{"formula": "B8 aluminum arsenide", "xc": "HSE06", "remark": "doubtful: it includes the strain energy of another functional's geometry", "ΔE relative to the ZB phase [meV per atom]": 308.7}
{"formula": "beryllium selenide", "sg": "P-3m1", "xc": "PBEsol+D3(BJ)", "remark": "doubtful: it includes the strain energy of another functional's geometry", "ΔE relative to the ZB phase [meV per atom]": 172.2}
{"formula": "wurtzite gallium(III) phosphide", "sg": "P6_3mc", "xc": "HSE06", "remark": "doubtful: it includes the strain energy of another functional's geometry", "ΔE relative to the ZB phase [meV per atom]": 8.82}
{"formula": "rock-salt magnesium selenide", "xc": "PBEsol+D3", "ΔE relative to the ZB phase [meV per atom]": -120.2}
{"formula": "AlP", "sg": "P42/mnm", "xc": "HSE06", "remark": "doubtful: it includes the strain energy of another functional's geometry", "ΔE relative to the ZB phase [meV per atom]": 70.53}
{"formula": "SC16 gallium(III) arsenide", "xc": "WC", "remark": "doubtful: it includes the strain energy of another functional's geometry", "ΔE relative to the ZB phase [meV per atom]": 116.8}
{"formula": "ZnSe", "sg": "P42/mnm", "xc": "PET-MAD-S 1.6 (machine-learned potential)", "ΔE relative to the ZB phase [meV per atom]": 59.72}
{"formula": "indium(III) phosphide", "sg": "P-6m2", "xc": "WC", "remark": "doubtful: it includes the strain energy of another functional's geometry", "ΔE relative to the ZB phase [meV per atom]": 344.4}
{"formula": "wurtzite cadmium selenide", "xc": "PET-OMat-S (machine-learned potential)", "ΔE relative to the ZB phase [meV per atom]": 0.14}
{"formula": "ordered Si0.5Ge0.5", "sg": "Pmma", "xc": "vdW-DF-cx", "ΔE relative to the ZB phase [meV per atom]": -6.38}
{"formula": "BeO", "sg": "Fm-3m", "xc": "PBEsol", "ΔE relative to the ZB phase [meV per atom]": 423.6}
{"formula": "GaSb", "sg": "P42/mnm", "xc": "r²SCAN", "ΔE relative to the ZB phase [meV per atom]": 85.81}
{"formula": "rock-salt ZnO", "sg": "Fm-3m", "xc": "PET-OMAD-S (machine-learned potential)", "ΔE relative to the ZB phase [meV per atom]": 105.7}
{"formula": "BP", "sg": "R-3m", "xc": "TM", "ΔE relative to the ZB phase [meV per atom]": 99.98}
{"formula": "aluminum antimonide", "sg": "P6_3/mmc", "xc": "PET-MAD-S 1.6 (machine-learned potential)", "ΔE relative to the ZB phase [meV per atom]": 285.5}
{"formula": "wurtzite beryllium telluride", "sg": "P6_3mc", "xc": "HSE06", "remark": "doubtful: it includes the strain energy of another functional's geometry", "ΔE relative to the ZB phase [meV per atom]": 5.58}
{"formula": "wurtzite BAs", "sg": "P63mc", "xc": "MS-PBEl", "ΔE relative to the ZB phase [meV per atom]": 10.34}
{"formula": "wurtzite MgTe", "sg": "P63mc", "xc": "LDA", "ΔE relative to the ZB phase [meV per atom]": -1.11}
{"formula": "CsCl-type cadmium(II) oxide", "xc": "HSE06", "remark": "doubtful: it includes the strain energy of another functional's geometry", "ΔE relative to the ZB phase [meV per atom]": 421.2}
{"formula": "wurtzite mercuric sulfide", "xc": "Stillinger-Weber (force field)", "remark": "doubtful: it includes the strain energy of another functional's geometry", "ΔE relative to the ZB phase [meV per atom]": 0.26}